Computed values

Task: estimate the MACE-MPA-0 (machine-learned potential) result for rhombohedral LaTi2BiO6 in R32 (remark: without LO-TO splitting).
Answer: highest Γ-point phonon frequency 548 1/cm